Calculated properties

Formula & Symmetry & Theory & Result & experimental value \\
\hline
Sr4IrCl3 & No. 13 & r²SCAN+rVV10 & DOS at E_F 0.12 per eV per atom; Sommerfeld parameter γ from the bare DOS at E_F 2.24 mJ/(mol K²) & - \\
BaAl & No. 166 & r²SCAN+rVV10 & DOS at E_F 0.42 per eV per atom; Sommerfeld parameter γ from the bare DOS at E_F 2.00 mJ/(mol K²) & - \\
Ba2SrAg & No. 99 & r2SCAN & DOS at E_F 0.56 per eV per atom; Sommerfeld parameter γ from the bare DOS at E_F 5.28 mJ/(mol K²) & - \\
CaV4O10 & No. 25 & r2SCAN & DOS at E_F 0.21 per eV per atom; Sommerfeld parameter γ from the bare DOS at E_F 7.7 mJ/(mol K²); mass per unit volume 3.48 g/cm^3 & - \\
Y2PtS & R-3m & r2SCAN & DOS at E_F 0.56 per eV per atom; Sommerfeld parameter γ from the bare DOS at E_F 5.24 mJ/(mol K²) & - \\
SrCaAl & C2/m & r2SCAN & DOS at E_F 0.56 per eV per atom; Sommerfeld parameter γ from the bare DOS at E_F 3.99 mJ/(mol K²) & - \\
BaSrCa2 & Cm & r2SCAN & DOS at E_F 0.60 per eV per atom; Sommerfeld parameter γ from the bare DOS at E_F 5.64 mJ/(mol K²) & - \\
Fe7GaAl4 & P-3m1 & r2SCAN & DOS at E_F 0.47 per eV per atom; Sommerfeld parameter γ from the bare DOS at E_F 13.3 mJ/(mol K²) & - \\
Ba5Ag2Sn & No. 140 & r2SCAN & DOS at E_F 0.70 per eV per atom; Sommerfeld parameter γ from the bare DOS at E_F 13.20 mJ/(mol K²) & - \\
Ba4PdN & No. 12 & r²SCAN+rVV10 & DOS at E_F 0.46 per eV per atom; Sommerfeld parameter γ from the bare DOS at E_F 6.48 mJ/(mol K²) & - \\
La2Rh & P-3m1 & r²SCAN+rVV10 & DOS at E_F 0.83 per eV per atom; Sommerfeld parameter γ from the bare DOS at E_F 5.85 mJ/(mol K²) & - \\
Ni2FeSe6 & No. 12 & r²SCAN+rVV10 & DOS at E_F 0.28 per eV per atom; Sommerfeld parameter γ from the bare DOS at E_F 5.94 mJ/(mol K²) & - \\
Y4IrTe3 & No. 65 & r²SCAN+rVV10 & DOS at E_F 0.38 per eV per atom; Sommerfeld parameter γ from the bare DOS at E_F 7.12 mJ/(mol K²) & - \\
MgNbFeIr & No. 216 & r2SCAN & DOS at E_F 0.52 per eV per atom; Sommerfeld parameter γ from the bare DOS at E_F 4.92 mJ/(mol K²) & - \\
La3Ge2 & P4/mbm & r2SCAN & DOS at E_F 0.54 per eV per atom; Sommerfeld parameter γ from the bare DOS at E_F 6.35 mJ/(mol K²) & - \\
lanthanum monoxide (LaO) & No. 176 & r²SCAN+rVV10 & DOS at E_F 0.36 per eV per atom; Sommerfeld parameter γ from the bare DOS at E_F 1.72 mJ/(mol K²) & - \\
Sr8Ag2Si & No. 8 & r2SCAN & DOS at E_F 0.52 per eV per atom; Sommerfeld parameter γ from the bare DOS at E_F 13.5 mJ/(mol K²) & - \\
Ba6AuN2 & C2/m & r²SCAN+rVV10 & DOS at E_F 0.42 per eV per atom; Sommerfeld parameter γ from the bare DOS at E_F 8.91 mJ/(mol K²) & - \\
Ca2Al & No. 139 & r2SCAN & DOS at E_F 0.41 per eV per atom; Sommerfeld parameter γ from the bare DOS at E_F 2.88 mJ/(mol K²) & - \\
Y4Mg3Fe & No. 123 & r2SCAN & DOS at E_F 0.90 per eV per atom; Sommerfeld parameter γ from the bare DOS at E_F 17.04 mJ/(mol K²) & - \\
Ba4P2I & No. 166 & r²SCAN+rVV10 & DOS at E_F 0.12 per eV per atom; Sommerfeld parameter γ from the bare DOS at E_F 2.03 mJ/(mol K²) & - \\
Y4CAs & No. 15 & r²SCAN+rVV10 & DOS at E_F 0.46 per eV per atom; Sommerfeld parameter γ from the bare DOS at E_F 6.48 mJ/(mol K²) & - \\
cerium monoantimonide (CeSb) & No. 123 & r²SCAN+rVV10 & DOS at E_F 0.70 per eV per atom; Sommerfeld parameter γ from the bare DOS at E_F 3.30 mJ/(mol K²) & CeSb (Fm-3m): Sommerfeld coefficient = 13 mJ/(mol K²) (in 10 T magnetic field, from 2-5 K data, specific heat) \\
Sr6CaMg2 & No. 12 & r2SCAN & DOS at E_F 1.01 per eV per atom; Sommerfeld parameter γ from the bare DOS at E_F 21.42 mJ/(mol K²) & - \\